Calculated properties

According to GGA-PBEsol, indium incorporated on the palladium sublattice (next to 3 Ga and 6 La) in hexagonal LaPdGa [P-62m, No. 189] (16.7% In) has a density of states within about 0.4 eV of the Fermi energy of 0.629 states/eV per atom.
According to r²SCAN+D3(BJ)-ATM, the (0 0 1) facet of monoclinic LaSeO3F [P21/m, No. 11] (20.1 Å film) has an E_vac − E_VBM of 5.5 eV.
At the vdW-DF2 level, a (110)-oriented film of VFeGa (about 10 Å thick) shows a density of states within about 0.2 eV of the Fermi energy of 0.923 states/eV per atom.
At the AM05 level, indium incorporated on the palladium sublattice (next to 4 Pd, 3 Zn and 4 Zr) in trigonal Zr2Pd4ZnAl [P-3m1, No. 164] (1 in 16) shows a density of states within about 0.4 eV of the Fermi energy of 0.579 states/eV per atom.
According to WC, W substituting for Mo in MoVSe2Te2 [P3m1] (1 in 4) (remark: doubtful: it includes the strain energy of another functional's geometry) has a substitutional energy of 0.5 eV.
According to GAM, manganese incorporated on the iron sublattice (site 2 of 4) in monoclinic Hf3Fe8Sn [Cm, No. 8] (1 in 24) has a density of states within about 0.4 eV of the Fermi energy of 0.643 states/eV per atom, a spin polarization near EF of -18.87 %, a M_tot per cell of 47.46 Bohr magnetons and a largest single-site spin moment (m_max) of 2.352 Bohr magnetons.
At the HSE level, Sb substituting for Sn in Pb3SnS4 [Pm] (1 in 4) (remark: doubtful: it includes the strain energy of another functional's geometry) shows a substitutional energy of 1.2 eV.
At the GGA-PBEsol level, the (0 1 0) facet of orthorhombic RhGeO4 [Cmmm, No. 65] (12.6 Å film) shows a density of states within about 0.2 eV of the Fermi energy of 0.511 states/eV per atom.
At the HSE level, sulfur incorporated on the phosphorus sublattice in orthorhombic In4NP2As [Pmm2, No. 25] (1 in 8) shows a density of states within about 0.4 eV of the Fermi energy of 0.090 states/eV per atom.
At the N12-SX level, a (001) film of Tl2ZrBr6 (about 12 Å thick (on the ordered crystal's own axes)) shows a calculated direct gap Eg,dir of 3.733 eV.
According to HSE, barium incorporated on the cesium sublattice (14-fold site) in rhombohedral Cs5CuAs2 [R-3m, No. 166] (1 in 20) has a M_tot per cell of 1 Bohr magnetons and a largest single-site spin moment (m_max) of 0.090 Bohr magnetons.
At the r²SCAN level, Ag substituting for Pd (site 2 of 4) in YV2Pd9 [P4/mmm] (1 in 18) (remark: doubtful) shows a substitutional energy of 0.5 eV.
According to r²SCAN, orthorhombic Ta4RuRh3Ga2Al2 [Imm2, No. 44] has a mean nearest-neighbour (NN) distance of ruthenium for a coordination number of 11 of 2.752 angstrom.
According to PET-MAD-S 1.6 (machine-learned potential), a neutral P interstitial in HfZrAsP [R3m] (28-atom cell, from the pure elements) has a defect formation enthalpy ΔHf of 2.0 eV.
At the MS0 level, a neutral manganese vacancy defect in rhombohedral Mn2Cr3FeO8 [R-3m, No. 166] (28-atom cell, from the pure elements) (remark: doubtful: it includes the strain energy of another functional's geometry) shows a defect formation enthalpy ΔHf of 4.1 eV.
According to BEEF-vdW, the (1 0 0) facet of tetragonal TaMnPt2 [I4/mmm, No. 139] (3.9 Å film) has a spin polarization near EF of -11.66 % and a largest single-site spin moment (m_max) of 3.932 Bohr magnetons.
At the N12-SX level, the (1 0 0) facet of monoclinic K2CaBr4 [C2/m, No. 12] (6.1 Å film) shows a CBM depth below vacuum of 1.5 eV.
At the PET-MAD-S 1.6 (machine-learned potential) level, the (11-20) facet of trigonal BaSr2Ca4 [P3m1, No. 156] (10.0 Å film) shows a surface energy σ of 0.5 J/m^2.
According to r²SCAN, hexagonal Sc3PdAl3Si2 [P-62m, No. 189] has a density of states within about 0.2 eV of the Fermi energy of 0.379 states/eV per atom.
At the PET-MAD-S 1.6 (machine-learned potential) level, the (11-20) surface of MgCd4Se2Te3 [R3m] (4.5 Å film) shows a surface energy σ of 0.3 J/m^2.
According to r²SCAN, the (11-20) surface of Ru2Co [P-6m2] (7.9 Å film) has a mean nearest-neighbour distance of 2.492 angstrom, a geometric slab thickness excluding atomic radii of 6.570 angstrom and a shortest nearest-neighbor distance of 2.412 angstrom.
At the GGA-PBEsol level, the (1 0 0) facet of orthorhombic KGeNO [Pca21, No. 29] (8.6 Å film) shows a surface energy σ of 0.9 J/m^2.
According to BEEF-vdW, the (0 1 0) facet of monoclinic VMoAs4 [Cm, No. 8] (6.5 Å film) has a calculated Eg of 0.0 eV.
According to r²SCAN+SOC, a neutral calcium vacancy defect in tetragonal Ca2Pd3AuSi4 [P-4m2, No. 115] (40-atom cell, from the pure elements) has a defect formation enthalpy ΔHf of 3.7 eV.